DFT results

We ran transition-state theory on HSE06-D3(BJ)//r2SCAN+rVV10 on the reaction Ru(PhEt)(Et-chd) → Ru(PhEt)* + Et-chd (Ru(PhEt)(Et-chd) = (1-ethyl-1,4-cyclohexadiene)(ethylbenzene)ruthenium) at a full inhibitor layer of acetic acid (bound by AcOH + NH2* → C2H3O2* + NH3; 4.3 per nm²) on amorphous Si3N4 surface with 4.3 NH2 nm⁻² and 4.3 NH nm⁻² (1.16 nm² surface unit cell, gas-phase pressure of 10 Pa) (remark: not checked against measurements; crowded by its periodic images; from a constrained structure, not a true saddle; its edge-sharing tetrahedra may be unusually reactive; one patch of a glass that a learned potential made; the products lie above the transition state; the slab has a lower form; with estimated vibrations) and found that its log10 of the rate constant from the adsorbed state in s⁻¹ at 250 °C is -10.2.
When the reaction O-H* + RuO4 → O-RuO3(OH)* on methyl-functionalized amorphous SiO2 (model of SiOCH) with 2.8 Si-CH3/nm² and 1.4 OH/nm² (1.45 nm² surface unit cell, gas-phase pressure of 10 Pa) is calculated with transition-state theory on HSE06-D3(BJ)//r2SCAN+rVV10 (remark: r2SCAN+rVV10 missed its lab check on sticking probabilities; a lower, reacted state exists; one patch of a glass that a learned potential made; the slab may have a lower form; with estimated vibrations), the log10 of the rate constant from the adsorbed state in s⁻¹ at 250 °C is -2.3.
When the reaction O-H* + Ru(EtCp)2 → O-Ru(EtCp)* + EtCpH (Ru(EtCp)2 = bis(ethylcyclopentadienyl)ruthenium) at a full inhibitor layer of ethanol (bound by EtOH + OH* → C2H5O* + H2O; 5.9 per nm²) on amorphous HfO2 surface with an OH density of 6.7 nm⁻² (1.19 nm² surface unit cell, gas-phase pressure of 10 Pa) is calculated with transition-state theory on ωB97M-V//r2SCAN+rVV10 (remark: not checked against measurements; from a constrained structure, not a true saddle; one patch of a glass that a learned potential made; with estimated vibrations), the log10 of the rate constant from the adsorbed state in s⁻¹ at 250 °C is -54.9.